Computed values

- Na2CaNb4O8 (P-62m, hexagonal), gap: G0W0: the Bethe-Salpeter equation (on r²SCAN's bands, from G0W0's gap) computed photon energy of the first bright exciton (counted from G0W0's gap) 2.23 eV
- K11In(PO4)4 (P1, triclinic): the Bethe-Salpeter equation (on r²SCAN's bands, from G0W0's gap) computed photon energy of the first bright exciton (counted from G0W0's gap) 5.49 eV